Simulation summary

Within HSE06, the Y_Al–V_O complex in alpha-Al2O3 (R-3c, no. 167) (charge -1, spin 1/2, about C1 symmetry, nucleus: Al with 5 O at 1.88 to 2.07 Å, 2.87 Å from the atom with the most spin) (remark: the isotropic part lacks core polarization) is found to have an isotropic ²⁷Al hyperfine coupling a of 418 MHz and an axial ²⁷Al hyperfine coupling b (A∥ = a + 2b) of 15.0 MHz.
Vacancy-trapped iodine in Al (Fm-3m, no. 225) (I adjacent to 12 Al, relative to the vacancy-free host and I2 gas) was studied in r²SCAN+rVV10 on rescaled r²SCAN geometries (remark: not checked against measurements), where its solution energy (without zero-point energy) equals 3.02 eV and its solution energy (with zero-point energy from r2SCAN) equals 3.03 eV.
Within r2SCAN, the B_Ge defect in quartz-type GeO2 (charge -1, C2 symmetry, local vibrational mode: the 4th highest of 4, mostly of atoms other than the defect's B, in a phonon gap) is found to have a share of the mode's kinetic energy (on an O 1.49 Å from the defect's B, the higher in share of 2 such) of 0.18, a share of the mode's kinetic energy (on an O 1.49 Å from the defect's B, the lower in share of 2 such) of 0.16, a share of the mode's kinetic energy (on an O 1.47 Å from the defect's B) of 0.15, a share of the mode's kinetic energy (on an O 1.48 Å from the defect's B) of 0.12 and a share of the mode's kinetic energy (on the defect's B) of 0.05.
Within rev-vdW-DF2//r²SCAN+rVV10, EtSH adsorbed on bare anatase TiO2(001) (coverage 0.78 per nm², reacted: split into C2H5S (on Ti) and H (on O), 1 S-H bond opened) (remark: not checked against measurements; the real surface's reconstruction is left out; the surface is metastable, as it has a lower form; other products may be lower) is found to have a reactive adsorption energy from the gas (negative if exothermic) of -1.60 eV.
A C atom (in C8H24N4Ta; bonded to 3 H and N; one of 8 alike) of the adsorbed product of the step O-H* + Ta(NMe2)5 → O-Ta(NMe2)4* + HNMe2 on hydroxylated bixbyite In2O3(111) substrate with 3.4 × 10¹⁴ bridging OH groups/cm² (surface concentration Γ = 0.56 nm⁻²) was studied in r²SCAN ΔSCF on r²SCAN+rVV10 geometries (remark: not checked against measurements; the product may have lower forms), where its core-level C 1s binding-energy shift (relative to C bonded to 3 H and N in gaseous Ta(NMe2)5) equals -0.49 eV, its initial-state part of the C 1s shift (relative to C bonded to 3 H and N in gaseous Ta(NMe2)5) equals 0.24 eV and its final-state (screening) part of the C 1s shift (relative to C bonded to 3 H and N in gaseous Ta(NMe2)5) equals -0.73 eV.
Within r²SCAN+rVV10, the reaction S(g) → S(surface) on S-covered TiN(100) at a coverage of 16.8 S atoms/nm², starting from the clean surface (0.71 nm² surface cell) (remark: not checked against measurements; a rebuilt layer, which a real surface needn't reach; the slab may be too thin) is found to have a mean reaction energy (from zero up to this coverage) of -3.37 eV.
The Y_Ga defect in Ga7AlAs8 (F-43m, no. 216) (ordered alloy, 24g site with 4-fold As coordination, mean distance 2.46 Å, atoms exchanged with the pure elemental phases) was studied in rev-vdW-DF2 with HSE06 band edges (remark: not checked against measurements), where its formation energy with Fermi level in mid gap equals -0.10 eV and its most stable charge with Fermi level in mid gap equals 0.00 e.
Within r²SCAN+rVV10//rev-vdW-DF2, the reaction MoHCp(CO)3* → MoH(cyclo[CCHCHCHCH])(CO)3* + H* on Mo(110) precovered with 9.1 CO per nm² (1.75 nm² cell) (remark: the same calculation in rev-vdW-DF2 missed its lab check on clean surfaces' barriers; the barrier may be too high, as the path starts above the reactants' lowest state; a lower path, on which other bonds change too, may exist) is found to have an activation barrier from the adsorbed reactant of 3.01 eV.
Within rev-vdW-DF2, an ordered monolayer of the alkene C20H40 (Ge-H* + R-CH=CH2 → Ge-CH2CH2R*, R = octadecyl) on H-terminated Ge(111) (one H per surface Ge atom) (remark: this kind of calculation missed its lab check) is found to have a packing density with the lowest energy per molecule (out of 3.61 and 4.81) of 4.81 molecules/nm².
The reaction C2H2(g) → C2H2* (addition to dangling bonds; one C atom bonds to each site) at two top atoms that face each other across a trough (bare Ge and bare Ge) on Si(110) surface with its remaining dangling bonds terminated by H (1.25 nm² surface cell) was studied in transition-state theory on rev-vdW-DF2//r²SCAN+rVV10 (remark: r2SCAN+rVV10 missed its lab check on barriers; a lower path may exist), where its log10 of the rate of crossing the barrier in s⁻¹ (from the gas at 1 Torr, per free site, 400 °C) equals 4.4, its log10 of the rate of crossing the barrier in s⁻¹ (from the gas at 1 Torr, per free site, 600 °C) equals 4.4, its log10 of the rate of crossing the barrier in s⁻¹ (from the gas at 1 Torr, per free site, 800 °C) equals 4.4 and its log10 of the rate of crossing the barrier in s⁻¹ (from the gas at 1 Torr, per free site, 1000 °C) equals 4.5.
Within LDA on r²SCAN+rVV10 geometries, a free-standing (011) film of 6 cation layers cut from polar orthorhombic (Pca21) ZrO2 (polar axis c, bare) (remark: not checked against measurements; it may have no barrier to the lower form; only metastable) is found to have a vacuum level at the polarization's positive face minus that at its negative face of -0.96 eV.
The Re_Ti defect in TiTaN2 (I41/amd, no. 141) (alloy with ordered site occupancies) was studied in PBEsol on r²SCAN geometries (remark: not checked against measurements), where its solution energy (against bulk Re and bulk Ti) equals 5.18 eV.
Al(N(CH3)2)3* -> Al(N(CH3)2)2* + N(CH3)2* on Al/Ni-terminated NiAl(110) with 8.5×10¹⁴ CO cm⁻² preadsorbed (surface cell area 1.64 nm²) was studied in harmonic transition-state theory on r²SCAN+rVV10//rev-vdW-DF2 (remark: the same calculation in rev-vdW-DF2 missed its lab check on clean surfaces' barriers; the surface itself rearranges; may be too fast, as any rise to the separated fragments isn't counted), where its log10 of the forward rate constant in s⁻¹ (200 °C) equals -1.1, its log10 of the forward rate constant in s⁻¹ (300 °C) equals 0.9 and its log10 of the forward rate constant in s⁻¹ (400 °C) equals 2.2.
Within harmonic transition-state theory on rev-vdW-DF2, the reaction Mo(CO)4* → Mo(CO)3* + CO* on Mo/Si-terminated tetragonal MoSi2(110) (remark: this method missed its lab check on barriers) is found to have a log10 of the backward rate constant in s⁻¹ (300 °C, per site at unit coverages) of 10.0.
Within HSE06 (relaxed in HSE06), O-site N in amorphous Ga-Zn mixed oxide ([Ga]:[Zn] = 1:1) (relative to half a molecule each of N2 and O2, electron chemical potential at the CBM, O site originally bonded to Ga at 1.85, 1.86 and 1.87 Å) (remark: a learned potential made the glass; not checked against measurements, and a related check on crystals missed; one site in one model) is found to have a formation energy (charge +1) of 6.26 eV, a formation energy (charge 0) of 4.79 eV and a formation energy (charge -1) of 3.50 eV.
Within r2SCAN, Sn diffusing by the vacancy mechanism in Ti2AlN (P63/mmc, no. 194) (Al-site substitutional–vacancy pair, vacancy also on the Al site) (remark: this method missed its lab check; diffusion in real samples may be far faster) is found to have an activation energy of diffusion with equilibrium vacancies (against bulk Al) of 3.76 eV.
Within HSE06 on r²SCAN+rVV10 geometries, wurtzite-structure AlN containing 8.33 at.% calcium and 8.33 at.% hafnium relative to total cations ((0001) epitaxial film, biaxial strain of -3%, alloy modelled by one Al40Ca4Hf4N48 SQS, spatially uniform P reversal passing through hexagonal BN-like layers) is found to have a computed band gap (at the transition state) of 3.60 eV.
Ta substituting for Sc at the Σ5 (310)[001] symmetric tilt grain boundary in L12 Al3Sc (one solute atom per 1.06 nm²) was studied in PBEsol (remark: not checked against measurements), where its Rice-Wang change in the work of separation per solute atom (negative if embrittling) (solute at its most stable site on either fracture surface) equals 0.15 eV.
Pd in place of one Si atom in the top plane of the Si-terminated C49-TiSi2(021) surface (axes a < c < b) was studied in BEEF-vdW on rescaled rev-vdW-DF2 geometries (remark: the same calculation in rev-vdW-DF2 missed its lab check on pure metals; the real surface would probably be partly covered by its own adatoms; metastable, as the impurity lies lower away from the site), where its substitution energy (Pd taken from solid Pd, Si returned to solid Si) equals -0.26 eV and its segregation energy (from the like site 5.4 Å deep, negative if this site is favored) equals -0.94 eV.
An atomic F adsorbate on the (111)-oriented surface of Rh (Fm-3m, no. 225) (vicinal (332) face without reconstruction, 12.3 Å terraces separated by close-packed B ledges (triangular microfacets), one F per 8.0 Å of ledge, occupying an fcc hollow at the centre of the terrace and bonding to 3 terrace Rh) was studied in PBEsol (remark: converged only to about 0.04 eV), where its change in the work function from the clean surface's equals 0.20 eV.
the gas-phase ion-pair formation e⁻ + Cu(nacnac)(CNMe) → Cu(nacnac)⁺ + CNMe⁻ (as loosely held pieces) + e⁻ (CNMe: methyl isocyanide, nacnac: N,N'-dimethyl-2,4-pentanediiminato) was studied in ωB97M-V//ωB97X-D3(BJ) (remark: not checked against measurements), where its thermochemical threshold energy at 0 K equals 8.24 eV.
Within PBE0-D3(BJ)/SMD//B3LYP-D4, the aqueous oxidation of the Si-Si bond of SiH3-SiH3 (a cluster model of silicon) by Br2 (3 further explicit waters, etchant at 1 mol/L, one-step oxidation) (remark: this method missed its lab check) is found to have a Gibbs energy barrier at 25 °C (largest rise from the reactants or any minimum reached first) of 62.9 kJ/mol and a log10 of the Eyring rate per bond in s⁻¹ (25 °C, 1 mol/L of etchant) of 1.8.
gaseous MoF5(SMe) (name: pentafluoro(methanethiolato)molybdenum) was studied in G0W0@ωB97X-D3(BJ)//ωB97X-D3(BJ) (remark: not checked against measurements), where its binding energy of occupied level 19 (counted from the highest, with levels of like energy grouped) equals 21.5 eV, its binding energy of occupied level 20 (counted from the highest, with levels of like energy grouped) equals 25.4 eV, its binding energy of occupied level 21 (counted from the highest, with levels of like energy grouped) equals 35.9 eV and its binding energy of occupied level 22 (counted from the highest, with levels of like energy grouped) equals 36.8 eV.
Within r2SCAN, the substitutional-interstitial Ta-O pair (Ta on the Nb site) in Nb (Im-3m, no. 229) (supercell with 108 lattice sites) (remark: not checked against measurements) is found to have a binding energy (of the most stable configuration found, positive if they attract) of 0.059 eV.